{"formula": "Rh3Tl2S2", "sg": "R-3m", "case": "r2SCAN structure", "xc": "r2SCAN with spin–orbit coupling", "average Fermi velocity [×10⁵ m/s]": 3.21}
{"formula": "VRh3", "sg": "Pm-3m", "case": "r2SCAN structure", "xc": "r²SCAN", "average Fermi velocity [×10⁵ m/s]": 6.06}
{"formula": "ZrPdGe", "sg": "Pnma", "case": "r2SCAN structure, axes b < a < c", "xc": "PBEsol", "remark": "its Fermi surface is small, so slight doping could change this greatly", "average Fermi velocity [×10⁵ m/s]": 3.16}
{"formula": "La2Zn5Sn", "sg": "Cmcm", "case": "r2SCAN structure, axes a < c < b", "xc": "LAK", "average Fermi velocity [×10⁵ m/s]": 4.29}
{"formula": "Ru2P", "sg": "Pnma", "case": "r2SCAN structure, axes b < a < c", "xc": "PBEsol", "average Fermi velocity [×10⁵ m/s]": 1.93}
{"formula": "KPb2", "sg": "P63/mmc", "case": "r2SCAN structure", "xc": "r²SCAN", "average Fermi velocity [×10⁵ m/s]": 8.37}
{"formula": "NiAs-type niobium monosulfide", "case": "r2SCAN structure", "xc": "r2SCAN with spin–orbit coupling", "remark": "the lattice has imaginary phonons at 295 K in one or more functionals", "average Fermi velocity [×10⁵ m/s]": 6.41}
{"formula": "Cu8BaAs4", "sg": "I4/m", "case": "r2SCAN structure", "xc": "HSE06", "average Fermi velocity [×10⁵ m/s]": 6.29}
{"formula": "1T-iridium ditelluride", "case": "r2SCAN structure", "xc": "PBEsol", "remark": "without dispersion, so weakly bound layers or chains may lie too far apart", "average Fermi velocity [×10⁵ m/s]": 6.23}
{"formula": "face-centered cubic lithium", "case": "r2SCAN structure", "xc": "r²SCAN", "average Fermi velocity [×10⁵ m/s]": 9.33}
{"formula": "NiHfSi", "sg": "Pnma", "case": "r2SCAN structure, axes b < a < c", "xc": "PBEsol", "average Fermi velocity [×10⁵ m/s]": 2.59}
{"formula": "Ag2SrGe2", "sg": "I4/mmm", "case": "r2SCAN structure", "xc": "PBEsol", "average Fermi velocity [×10⁵ m/s]": 8.85}